| Crystal | Case | Functional | Remark | Result |
|---|---|---|---|---|
| amorphous In-Zn-O with In:Zn = 2:1 | Zn atom (bonded to 4 O; 3.23 Å from the defect) at interstitial H (charge -1; as a hydroxyl; nearest metals In at 2.4 Å, In at 2.7 Å, In at 2.7 Å, In at 2.8 Å and Zn at 2.8 Å) | DFT-r2SCAN | such values missed their lab check; a learned potential made the glass; the structure isn't a minimum in HSE06; it may ionize in a larger cell; metals trap two of the electrons, and in HSE06 such forms are almost never as stable as charge +1 | ⁶⁷Zn quadrupole coupling C_Q (eQV_zz/h) 23.0 MHz; electric field gradient asymmetry parameter 0.81 |
| In-Ga-Zn oxide (amorphous, 1:1:2 metal atomic ratio) | Zn atom (bonded to 5 O; 3.77 Å from the defect) at interstitial H (charge -1; as H on metal; nearest metals Ga at 1.7 Å, Zn at 1.8 Å, Zn at 2.3 Å, Ga at 2.4 Å and Ga at 3.5 Å) | LAK on r2SCAN geometries | such values missed their lab check; a learned potential made the glass; usually not the lowest form at this charge | ⁶⁷Zn quadrupole coupling C_Q (eQV_zz/h) 25.4 MHz |
| amorphous In-Zn oxide (In:Zn = 1:2) | Zn atom (bonded to 4 O; 2.15 Å from the defect) at an O vacancy (charge +2; the missing O was bonded to 2 In and 2 Zn; nearest metals Zn at 2.2 Å, Zn at 2.7 Å, In at 2.8 Å, In at 3.0 Å and Zn at 3.1 Å) | DFT-r2SCAN | such values missed their lab check; a learned potential made the glass | ⁶⁷Zn quadrupole coupling C_Q (eQV_zz/h) 35.0 MHz; electric field gradient asymmetry parameter 0.32 |
| amorphous Ga-Zn-O with Ga:Zn = 5:1 | Zn atom (bonded to 5 O; 3.69 Å from the defect) at interstitial H (charge -1; as H on metal; nearest metals Zn at 1.6 Å, Ga at 1.7 Å, Ga at 3.0 Å, Ga at 3.1 Å and Ga at 3.6 Å) | LAK on r2SCAN geometries | such values missed their lab check; a learned potential made the glass; usually not the lowest form at this charge | ⁶⁷Zn quadrupole coupling C_Q (eQV_zz/h) 18.4 MHz |
| amorphous Ga-Zn-O with Ga:Zn = 1:2 | Zn atom (bonded to 4 O; 3.26 Å from the defect) at interstitial H (charge -1; as H on metal; nearest metals Zn at 1.7 Å, Zn at 1.8 Å, Zn at 1.9 Å, Zn at 2.6 Å and Zn at 3.3 Å) | DFT-r2SCAN | such values missed their lab check; a learned potential made the glass; usually not the lowest form at this charge | ⁶⁷Zn quadrupole coupling C_Q (eQV_zz/h) 20.6 MHz; electric field gradient asymmetry parameter 0.41 |
| amorphous In-Zn-O with In:Zn = 1:5 | Zn atom (neighbours O at 1.87, 1.93 and 2.15 Å; H at 1.76 Å; nearest metal Zn at 2.58 Å; 1.76 Å from the defect) at an O vacancy holding one H (charge -1; as H on metal; the missing O was bonded to 4 Zn; nearest metals Zn at 1.9 Å, Zn at 1.9 Å, Zn at 2.0 Å, Zn at 2.5 Å and In at 3.0 Å) | LAK on r2SCAN geometries | such values missed their lab check; a learned potential made the glass; it may ionize in a larger cell; metals trap two of the electrons, and in HSE06 such forms are almost never as stable as charge +1 | ⁶⁷Zn quadrupole coupling C_Q (eQV_zz/h) -27.5 MHz; electric field gradient asymmetry parameter 0.80 |
| In-Ga-Zn oxide (amorphous, 5:1:6 metal atomic ratio) | Zn atom (bonded to 4 O; 2.83 Å from the defect) at an O vacancy holding two H (charge 0; as one H on metal and a hydroxyl; the missing O was bonded to 2 In and 1 Ga; nearest metals Ga at 1.9 Å, In at 2.3 Å, In at 2.5 Å, Zn at 3.2 Å and Zn at 3.8 Å) | DFT-r2SCAN | such values missed their lab check; a learned potential made the glass; it may ionize in a larger cell | ⁶⁷Zn quadrupole coupling C_Q (eQV_zz/h) 26.8 MHz; electric field gradient asymmetry parameter 0.06 |
| amorphous In-Zn-O with In:Zn = 1:1 | Zn atom (bonded to 4 O; 2.13 Å from the defect) at an O vacancy (charge +2; the missing O was bonded to 1 In and 2 Zn; nearest metals Zn at 2.1 Å, Zn at 2.1 Å, In at 2.5 Å, In at 3.4 Å and Zn at 3.5 Å) | HSE06 on r2SCAN geometries | such values missed their lab check; a learned potential made the glass | ⁶⁷Zn quadrupole coupling C_Q (eQV_zz/h) -18.5 MHz |
| In-Ga-Zn oxide (amorphous, 2:1:3 metal atomic ratio) | Zn atom (neighbours O at 1.91, 1.95, 2.12, 2.24 and 2.31 Å; nearest metal Zn at 2.67 Å; 3.49 Å from the defect) at an O vacancy (charge +2; the missing O was bonded to 3 In and 1 Zn; nearest metals In at 2.3 Å, In at 2.3 Å, In at 2.4 Å, Zn at 2.8 Å and Zn at 3.3 Å) | LAK on r2SCAN geometries | such values missed their lab check; a learned potential made the glass | ⁶⁷Zn quadrupole coupling C_Q (eQV_zz/h) -16.2 MHz; electric field gradient asymmetry parameter 0.58 |
| amorphous Ga-Zn-O with Ga:Zn = 1:1 | Zn atom (bonded to 4 O; 3.87 Å from the defect) at an O vacancy holding one H (charge -1; as H on metal; the missing O was bonded to 2 Ga and 1 Zn; nearest metals Ga at 1.9 Å, Zn at 2.1 Å, Ga at 2.6 Å, Zn at 3.0 Å and Zn at 3.1 Å) | LAK on r2SCAN geometries | such values missed their lab check; a learned potential made the glass; metals trap two of the electrons | ⁶⁷Zn quadrupole coupling C_Q (eQV_zz/h) 33.5 MHz |
| amorphous Ga-Zn-O with Ga:Zn = 2:1 | Zn atom (bonded to 4 O at 1.84 to 2.07 Å), quenched sample no. 5, free of defects | DFT-r2SCAN | such values missed their lab check; a learned potential made the glass | ⁶⁷Zn quadrupole coupling C_Q (eQV_zz/h) -30.6 MHz; electric field gradient asymmetry parameter 0.29 |
| amorphous In-Zn-O with In:Zn = 1:3 | Zn atom (bonded to 4 O; 2.56 Å from the defect) at an O vacancy holding two H (charge +2; as one H on metal and a hydroxyl; the missing O was bonded to 4 Zn; nearest metals Zn at 1.9 Å, Zn at 1.9 Å, Zn at 2.1 Å, Zn at 3.2 Å and Zn at 3.4 Å) | LAK on r2SCAN geometries | such values missed their lab check; a learned potential made the glass | ⁶⁷Zn quadrupole coupling C_Q (eQV_zz/h) 13.8 MHz |
| amorphous Ga-Zn-O with Ga:Zn = 1:5 | Zn atom (bonded to 4 O; 3.35 Å from the defect) at interstitial H (charge -1; as H on metal; nearest metals Zn at 1.6 Å, Ga at 1.7 Å, Ga at 3.1 Å, Zn at 3.2 Å and Zn at 3.4 Å) | DFT-r2SCAN | such values missed their lab check; a learned potential made the glass; usually not the lowest form at this charge | ⁶⁷Zn quadrupole coupling C_Q (eQV_zz/h) -21.7 MHz; electric field gradient asymmetry parameter 0.47 |
| In-Ga-Zn oxide (amorphous, 3:1:2 metal atomic ratio) | Zn atom (with a share of the trapped electrons; neighbours O at 2.05, 2.11, 2.11 and 2.33 Å; nearest metal Ga at 2.41 Å; 5.27 Å from the defect) at interstitial H (charge -1; as a hydroxyl; nearest metals Ga at 2.3 Å, In at 2.6 Å, In at 2.8 Å, In at 2.8 Å and Ga at 3.0 Å) | LAK on r2SCAN geometries | such values missed their lab check; a learned potential made the glass; it may ionize in a larger cell; metals trap two of the electrons, and in HSE06 such forms are almost never as stable as charge +1 | ⁶⁷Zn quadrupole coupling C_Q (eQV_zz/h) -11.3 MHz; electric field gradient asymmetry parameter 0.49 |
| amorphous In-Zn-O with In:Zn = 5:1 | Zn atom (bonded to 4 O; 3.55 Å from the defect) at an O vacancy (charge 0; the missing O was bonded to 3 In; nearest metals In at 1.8 Å, In at 1.9 Å, In at 2.2 Å, Zn at 3.4 Å and Zn at 3.5 Å) | DFT-r2SCAN | such values missed their lab check; a learned potential made the glass; it may ionize in a larger cell; includes a lasting rearrangement of the glass | ⁶⁷Zn quadrupole coupling C_Q (eQV_zz/h) 37.7 MHz; electric field gradient asymmetry parameter 0.11 |
| In-Ga-Zn oxide (amorphous, 1:3:6 metal atomic ratio) | Zn atom (bonded to 4 O; 2.34 Å from the defect) at interstitial H (charge +1; as a hydroxyl; nearest metals Zn at 2.3 Å, Zn at 2.4 Å, Zn at 2.5 Å, Zn at 2.6 Å and In at 2.8 Å) | LAK on r2SCAN geometries | such values missed their lab check; a learned potential made the glass; includes a lasting rearrangement of the glass | ⁶⁷Zn quadrupole coupling C_Q (eQV_zz/h) 18.8 MHz |
| amorphous InGaZnO4 (cooled at 270 K/ps) | Zn atom (bonded to 4 O; 3.58 Å from the defect) at an O vacancy with one H 2.7 Å away (charge -1; as H on metal; the missing O was bonded to 1 In, 1 Ga and 1 Zn; the metals nearest to the vacant site are In at 1.3 Å, Ga at 1.6 Å, Zn at 2.7 Å, In at 3.1 Å and Ga at 3.4 Å) | DFT-r2SCAN | such values missed their lab check; a learned potential made the glass; metals trap two of the electrons, and in HSE06 such forms are almost never as stable as charge +1 | ⁶⁷Zn quadrupole coupling C_Q (eQV_zz/h) 25.9 MHz; electric field gradient asymmetry parameter 0.43 |
| In-Ga-Zn oxide (amorphous, 3:2:1 metal atomic ratio) | Zn atom (bonded to 4 O; 3.32 Å from the defect) at interstitial H (charge -1; as H on metal; nearest metals Zn at 1.8 Å, In at 1.8 Å, In at 2.7 Å, Zn at 3.3 Å and Zn at 3.3 Å) | HSE06 on r2SCAN geometries | such values missed their lab check; a learned potential made the glass; usually not the lowest form at this charge | ⁶⁷Zn quadrupole coupling C_Q (eQV_zz/h) 9.0 MHz |
| amorphous In-Ga-Zn oxide (In:Ga:Zn = 1:3:2) | Zn atom (bonded to 5 O; 3.53 Å from the defect) at an O vacancy (charge 0; the missing O was bonded to 2 Ga and 1 Zn; nearest metals Ga at 1.5 Å, Ga at 1.6 Å, Zn at 1.9 Å, Ga at 3.5 Å and Zn at 3.5 Å) | DFT-r2SCAN | such values missed their lab check; a learned potential made the glass | ⁶⁷Zn quadrupole coupling C_Q (eQV_zz/h) -24.4 MHz; electric field gradient asymmetry parameter 0.20 |
| In-Ga-Zn oxide (amorphous, 1:1:4 metal atomic ratio) | Zn atom (bonded to 4 O at 1.93 to 1.98 Å), quenched sample no. 6, free of defects | DFT-r2SCAN | such values missed their lab check; a learned potential made the glass | ⁶⁷Zn quadrupole coupling C_Q (eQV_zz/h) 11.6 MHz; electric field gradient asymmetry parameter 0.41 |